Task: estimate the r2SCAN+rVV10 result for SnS-type SiGeS₂ monolayer, SiS side up and GeS side down (polar input structure, geometry optimized) (remark: not checked against measurements; another form is lower than the polar one).
Answer: shortest Ge–S bond length for 5-coordinate Ge 2.38 Å, longest Ge–S contact around Ge in 5-fold coordination 3.53 Å, shortest Si–S bond length for 3-coordinate Si 2.30 Å and longest Si–S contact around Si in 3-fold coordination 2.31 Å

Q: What does r2SCAN meta-GGA give for decohesion between adjacent (100) planes in AlP (F-43m) (fracture surfaces ending in Al and P layers respectively, originally 1.37 Å apart) (remark: may depend on the slab's thickness)?
A: The unrelaxed cleavage energy at full separation is 5.375 J/m^2.

Task: estimate the r2SCAN+rVV10 result for cubic zinc blende GaN with As replacing 4.17% of the anions (Ga₄₈N₄₆As₂ supercell, zero stress).
Answer: average QTAIM atomic charge of Ga 1.62 e, average QTAIM atomic charge of N -1.64 e and average QTAIM atomic charge of As -0.98 e

Q: What does DD-PBE0 on HSE06 geometries give for the N_O-Zn_In complex in cubic In₂O₃ (charge -1, spin 1/2, on the In site with 6 O at a mean 2.19 Å, about C1 symmetry, nucleus: In with 1 N at 2.11 Å and 5 O at 2.20 to 2.23 Å, 2.11 Å from the atom with the most spin) (remark: the isotropic part lacks core polarization)?
A: The isotropic hyperfine coupling constant a_iso for ¹¹⁵In is -219 MHz and the anisotropic ¹¹⁵In hyperfine interaction constant b (A∥ = a + 2b) is -2.74 MHz.

Q: What does r2SCAN+rVV10 give for monoclinic HfO₂ (P21/c) alloyed with Sc and V at 3.12% and 3.12% of the metal sites, respectively (cell and ions relaxed to zero stress, single Hf₃₀ScVO₆₄ SQS cell)?
A: The CN_eff(Sc) is 6.5, the mean bond length around Sc is 2.144 Å, the CN_eff(Hf) is 6.7, the mean bond length around Hf is 2.123 Å, the CN_eff(V) is 4.5 and the mean bond length around V is 1.862 Å.

Q: What does r2SCAN meta-GGA give for one impact of a neutral 25 eV Ar atom on clean (100) surface of germanium with buckled dimers in a p(2×2) arrangement (along the normal, straight-in line passing 1.00 Å from Ge (z = −1.6 Å) and 1.57 Å from Ge (z = −3.0 Å), z from the top, slab at 0 K) (remark: not checked against measurements; not converged with the k-mesh; one trajectory, not a mean)?
A: The energy of the relaxed post-impact slab and all outgoing species at rest, relative to the initial slab plus the isolated projectile is 4.53 eV.

Q: What does DD-PBE0 on HSE06 geometries give for the Cl_O-Hf_Zr complex in m-ZrO₂ (charge 0, spin 1/2, on the O site with 3 Zr at a mean 2.09 Å, about C1 symmetry, nucleus: Cl with 1 Hf at 2.42 Å, 2 Zr at 2.44 to 2.59 Å and 3 O at 2.65 to 2.70 Å, part of the defect, 2.44 Å from the atom with the most spin) (remark: the sign means little, as η is near 1)?
A: The ³⁵Cl quadrupole coupling constant is 10.1 MHz.

Task: estimate the r2SCAN on r2SCAN+rVV10 geometries result for γ-InSe (R3m) with Br on 3.12% of the Se sites (5.3×10²⁰ cm⁻³) (bulk layered crystal, periodic array of neutral dopants, site beside 3 In (in its layer's upper half, along z), at the undoped r2SCAN+rVV10 lattice, site symmetry 3m, no spin-orbit coupling) (remark: not checked against measurements; another form is close in energy, and other methods may prefer it).
Answer: impurity scattering potential for electrons (rms matrix element times cell volume) at q = 0.94 Å⁻¹ and 0.76 eV from the conduction band edge 56 eV Å³

Task: estimate the r2SCAN on HSE06 geometries result for the Cd_Ga defect in beta-Ga₂O₃ (charge +1, spin 1, on the Ga site with 6 O at a mean 2.00 Å, about Cs symmetry, nucleus: Ga with 4 O at 1.82 to 1.89 Å, 3.33 Å from the atom with the most spin) (remark: the isotropic part lacks core polarization; in a test radical the isotropic part was over 25% off the all-electron value).
Answer: A_iso(⁶⁹Ga) -16.5 MHz and ⁶⁹Ga anisotropic hyperfine parameter b (A∥ = a + 2b) 0.41 MHz

Task: estimate the r2SCAN with half a core hole result for an O atom (neighbours Ga at 1.81 Å (which has 4 O), In at 2.14 Å (6 O), In at 2.21 Å (5 O); 3.12 Å from the defect) at an O vacancy (charge 0; the missing O was bonded to 1 In, 1 Ga and 2 Zn; nearest metals Ga at 1.7 Å, Zn at 2.0 Å, In at 2.4 Å, Zn at 2.5 Å and Ga at 3.2 Å) in amorphous InGaZnO_x (In/Ga/Zn molar ratio 3/2/1) (1 eV broadening applied, energy calibrant: measured ZnO peak) (remark: not checked against measurements; a learned potential made the glass).
Answer: O K-edge absorption cross section at the 1st of 3 peaks 1.08 Mb, X-ray absorption cross-section σ at the 2nd of 3 O K-edge peaks 0.91 Mb and O K-edge XANES peak cross-section (peak 3 of 3) 0.53 Mb

Task: estimate the RPBE result for the Σ19 (331)[1-10] symmetric tilt grain boundary in fcc Ir (uniaxial strain along the GB normal at 0 K with no lateral strain, 28-site bicrystal supercell, shortest dimension 2.7 Å, 13 Å between GBs, E_cut = 450 eV, zero strain at the clean bicrystal length, positive in tension) (remark: not fully relaxed).
Answer: σnn(ε = 13.5%) 15.9 GPa and σnn(ε = 15%) 18.1 GPa

Task: estimate the r2SCAN+rVV10 result for the band of the antisymmetric deformation of CH3 bonded to C (4 modes per cell) at the reacting site before the step ZnEt* → Zn* + Et* (earlier: ZnEt2 dissociates at its bond to Et) on bare ruthenium (0001) substrate (cell area 1.0 nm²) (remark: not checked against measurements).
Answer: IR band intensity per simulation cell (electric field along the surface normal) 2.1 km/mol